Calculated properties

According to LDA, monoclinic LiAsSe2 (space group Cm, no. 8) has an E_form of -0.6 eV per atom.
At the r²SCAN level, a 2D sheet of WHfSe4 (remark: doubtful: it includes the strain energy of another functional's geometry) shows an E_form of -0.8 eV per atom.